DFT-r2SCAN run on VMnB2 in Amm2 finished: net magnetic moment μ = 0.5 Bohr magnetons per atom
SCAN run on yttrium orthoferrite (YFeO3) in P6_3/mmc, (0001)-plane biaxial strain: +1.5% (remark: not the ground state) finished: net magnetic moment μ = 1.0 Bohr magnetons per atom
DFT-PBE run on PrNi2Sb2 in I4/mmm (remark: not the ground state) finished: net magnetic moment μ = 0.5 Bohr magnetons per atom
DFT-PBE run on MgMnSe2 in P-4m2, at 1.5 gigapascals finished: net magnetic moment μ = 0.0 Bohr magnetons per atom
DFT-PBE run on TiCoAl2 in R-3m finished: net magnetic moment μ = 0.2 Bohr magnetons per atom
DFT-r2SCAN run on Na2Sb2Ni2O7 in C2/m finished: net magnetic moment μ = 0.0 Bohr magnetons per atom
DFT-PBE run on PdCo2RuGe2 in P-6m2, at 5 gigapascals finished: net magnetic moment μ = 0.3 Bohr magnetons per atom
DFT-PBE run on TaMnRuAl in F-43m, (001)-plane biaxial strain: -1% finished: net magnetic moment μ = 0.2 Bohr magnetons per atom
DFT-PBE run on Ce3GaBr3 in Pm-3m finished: net magnetic moment μ = 0.5 Bohr magnetons per atom
PBE+U run on Mn2HfSnO6 in R3 finished: net magnetic moment μ = 0.0 Bohr magnetons per atom
PBE+U run on CoRhF5 in C2/c finished: net magnetic moment μ = 0.4 Bohr magnetons per atom
r2SCAN+rVV10 run on CdNiCl4 in C2/m, -1.2% uniaxial strain along [010] finished: net magnetic moment μ = 0.3 Bohr magnetons per atom
DFT-PBEsol run on RuIrCo in P3m1, +2% strain along the [11-20] axis, no transverse cell relaxation finished: net magnetic moment μ = 0.0 Bohr magnetons per atom
DFT-PBE run on CoNi2WO6 in R3, at 4 gigapascals finished: net magnetic moment μ = 0.3 Bohr magnetons per atom
DFT-PBE run on Hf2Mn3Ni in P6_3/mmc finished: net magnetic moment μ = 0.0 Bohr magnetons per atom
DFT-PBE run on Ta3Fe2NiC in Fd-3m finished: net magnetic moment μ = 0.2 Bohr magnetons per atom
DFT-PBE run on Mn2AlB2 MAB phase in Cmmm, -1.2% uniaxial strain along [100] finished: net magnetic moment μ = 0.2 Bohr magnetons per atom
DFT (LDA) run on Ba2RuNbO6 in P4/mmm finished: net magnetic moment μ = 0.1 Bohr magnetons per atom
DFT-PBEsol run on Eu2HgCd in Fm-3m, lattice fixed to that of Eu2HgIn finished: net magnetic moment μ = 3.5 Bohr magnetons per atom
DFT-HSE06 run on K2NaFeF6 in Fm-3m, on the lattice of Rb2NaFeF6 finished: net magnetic moment μ = 0.5 Bohr magnetons per atom
DFT (LDA) run on NaFeSn2O6 in C2/c, spins antiparallel between neighbouring (001) planes finished: net magnetic moment μ = 0.0 Bohr magnetons per atom
vdW-DF-cx run on Mg2Mn3AlS8 in R-3m, lattice fixed to that of Mg2Mn3AlSe8 finished: net magnetic moment μ = 0.9 Bohr magnetons per atom
DFT-PBE run on Mn2SSe in P-6m2, at 10 gigapascals finished: net magnetic moment μ = 0.0 Bohr magnetons per atom
DFT-PBEsol run on Co2PtPd in Pmmm, +0.75% biaxial strain in the (001) plane finished: net magnetic moment μ = 1.1 Bohr magnetons per atom
DFT (LDA) run on MnFe2Ni9 in Cmmm finished: net magnetic moment μ = 1.2 Bohr magnetons per atom
PBE+U run on LiCdCoF6 in C2/c finished: net magnetic moment μ = 0.4 Bohr magnetons per atom
DFT-PBE run on VBN2 in P-6m2 (remark: not the ground state) finished: net magnetic moment μ = 0.4 Bohr magnetons per atom
WC run on Cu3Au-type VPt3, (111)-plane biaxial strain: -0.5% finished: net magnetic moment μ = 0.3 Bohr magnetons per atom [expt.: unstrained VPt3 (Cu3Au type, Pm-3m): saturation moment per atom 0.0253 μB (atomically ordered)]
DFT-PBE run on Ba2ZrVS6 in P-3m1, (11-20)-plane biaxial strain: +1.5% finished: net magnetic moment μ = 0.1 Bohr magnetons per atom
LDA+U run on molysite (FeCl3) in R-3 finished: net magnetic moment μ = 0.0 Bohr magnetons per atom
DFT-PBE run on TiV3O8 in Immm finished: net magnetic moment μ = 0.2 Bohr magnetons per atom
DFT-r2SCAN run on MnFeCo2Pt2Ni2 in P4/mmm, (001)-plane biaxial strain: +1.2% finished: net magnetic moment μ = 1.6 Bohr magnetons per atom